First-principles data

gas-phase reaction In(NH2)2(NMe2) → In(NH2)(NMe2) + NH2 by a collision-limit estimate on PBE0-D3(BJ) (remark: not checked against measurements) → log10 of an upper bound on the high-pressure rate constant in s⁻¹ (200 °C) -12.7, log10 of an upper bound on the high-pressure rate constant in s⁻¹ (300 °C) -7.2, log10 of an upper bound on the high-pressure rate constant in s⁻¹ (400 °C) -3.4
HfF adsorbed on Si-terminated HfSi(210) (axes b < c < a) by r2SCAN+rVV10//rev-vdW-DF2 (remark: the same calculation in rev-vdW-DF2 missed its lab check) → formation energy (against Hf(s), HF(g) and H2(g)) -1.23 eV
the reaction SiH(CH3)3* → SiH(CH3)2* + CH3* on Ru(0001) precovered with 11.8 Si per nm², 1.02 nm² cell by harmonic transition-state theory on optB88-vdW//rev-vdW-DF2 (remark: the same calculation in rev-vdW-DF2 missed its lab check on clean surfaces' barriers; the barrier may be too high, as the path starts above the reactants' lowest state; counts from the reactant's rearranged layer; the top may be too high, as its layer is in a higher form than the reactant's; may be too fast, as any rise to the separated fragments isn't counted) → log10 of the reaction probability per collision from the gas (300 °C) -12.3
acetylacetone (enol) adsorbed on fluorinated bixbyite Y2O3(111), with 3.1 bridging F per nm², coverage 0.52 per nm², intact by r2SCAN+rVV10 (remark: at best metastable, as a reacted form is lower in r2SCAN+rVV10) → net Bader charge on the adsorbate -0.29 e, vacuum level shift on adsorption 0.02 eV
gaseous Cu(acac)(N2), name: (acetylacetonato)(dinitrogen)copper by r2SCAN-D4//ωB97X-D3(BJ) (remark: not checked against measurements; an electronic state is unsure) → vertical ionization energy 7.70 eV
H-covered Ge(001)-2×1, strained by −3.0% in its plane, reaction H* + H* → H2(g) (recombinative desorption) with one atom from each of two neighbouring top atoms that aren't dimerised (GeH-H and GeH-H), 2.41 nm² cell by transition-state theory on rev-vdW-DF2//r2SCAN+rVV10 (remark: r2SCAN+rVV10 missed its lab check on barriers; a lower path may exist) → log10 of the rate constant of crossing the barrier in s⁻¹ (300 °C) -0.7, log10 of the rate constant of crossing the barrier in s⁻¹ (400 °C) 1.7, log10 of the rate constant of crossing the barrier in s⁻¹ (500 °C) 3.6
the reaction cyclo[C(O)CCCHCHCHCHCH]* → CCCHCHCHCHCHCO* on Cu(111) by rev-vdW-DF2 (remark: a lower path, on which other bonds change too, may exist) → C-C distance in the transition state (breaking bond) 2.12 Å, magnitude of the transition state's imaginary frequency (rigid slab) 408 cm-1, net Bader charge on the adsorbate in the transition state -1.15 e, zero-point correction to the forward barrier -0.07 eV
a-Al<sub>2</sub>O<sub>3</sub> with a surface OH coverage of 7.2 per nm², reaction [C2H2N3]* + Mo(CO)6 → [C2H2N3]Mo(CO)5* + CO at a full inhibitor layer of 1,2,4-triazole (bound by triazole + OH* → C2H2N3* + H2O; 2.7 per nm²), less one molecule per cell,, 1.11 nm² cell by ωB97M-V//r2SCAN+rVV10 (remark: not checked against measurements; one patch of a glass that a learned potential made; the separated products may be too high; the slab has a lower form) → reaction energy (from the separated reactants to the separated products) 0.06 eV
reaction Ni(Me-amd)2(g) + 2 Al(C2H5)3(g) → Ni(s) + 2 Al(Me-amd)(C2H5)2(g) + C2H4(g) + C2H6(g), Me-amd: N,N'-dimethylacetamidinate by ωB97M(2) with measured sublimation enthalpies (remark: the same calculation in ωB97M-V missed its lab check) → reaction enthalpy at 298 K -3.34 eV
gas-phase dissociative electron attachment e⁻ + Re(O)Me → ReO + CH3⁻ by r2SCAN-D4//ωB97X-D3(BJ) (remark: not checked against measurements; a ground state's spin is unsure; lacks the spin-orbit correction) → thermochemical threshold energy at 0 K 3.35 eV
Mo at the Cu(111)/β-Si<sub>3</sub>N<sub>4</sub>(0001) coincidence interface, one solute atom per 0.50 nm², matched at 9:1 surface cells, rotated by 0°, Si3N4 strained by -0.3% and -0.3% by RPBE (remark: the same calculation in r2SCAN missed its lab check; an idealized interface, with no sites tried inside the Si3N4; the conductor would break within itself first; the fracture surfaces are metastable) → Rice-Wang change in the work of separation per solute atom (negative if embrittling) (solute on the Cu fracture surface) 0.68 eV
aqueous conversion of [Ru(C4H3O6)(H2O)3] (octahedral, doublet, ligand bound by 1 alcohol O and 2 carboxyl O, protonated at alcohol O) to [Ru(C4H4O6)(OH)(H2O)3] (octahedral, doublet, ligand bound by 1 alcohol O and 1 carboxyl O, protonated at alcohol O and carboxyl O), balanced by liquid water; ligand, in any protonation state: L-tartrate by LC-ωPBE-D3(BJ)/SMD//B3LYP-D4 with no outer waters (remark: not checked against measurements) → standard Gibbs energy change at 25 °C 28.4 kJ/mol
AlMe2Cl adsorbed on Si(100)-(2×1), with one OH and one H on each dimer, and every OH on the same side of the row, coverage 0.85 per nm², intact by rev-vdW-DF2//r2SCAN+rVV10 (remark: not checked against measurements) → adsorption energy (against half a free [AlMe2Cl]2 molecule) -0.85 eV
m-HfO<sub>2</sub> (-111) slab in vacuum (P21/c, 5 cation layers), in-plane lattice relaxed, with areas as cut, bare by r2SCAN+rVV10 (remark: not checked against measurements; the k-mesh can miss a band edge) → electron affinity (from the bulk band edge, mean of both faces) 2.72 eV
the reaction Al(N(CH3)2)3* + ScBr3* → Al(N(CH3)2)3Br* + ScBr2* on Al/Sc-terminated Al3Sc(111) by rev-vdW-DF2 (remark: this method missed its lab check) → activation barrier from the separately adsorbed reactants 1.22 eV
low-density amorphous InGaZnO<sub>4</sub> (4.75 g/cm³), O atom (bonded to 4 Zn; 3.52 Å from the defect) at an O vacancy holding two H (charge 0; as two H on metals; the missing O was bonded to 1 In and 3 Zn; nearest metals Zn at 1.9 Å, In at 2.0 Å, Zn at 2.1 Å, Zn at 2.9 Å and Zn at 3.1 Å) by DFT (r2SCAN) (remark: not checked against measurements; a learned potential made the glass; with the core hole its sign may differ) → initial-state O 1s binding-energy shift (relative to its element's mean in the defect-free film) 0.11 eV, initial-state O 1s binding-energy shift (relative to the same atom without the defect) 0.09 eV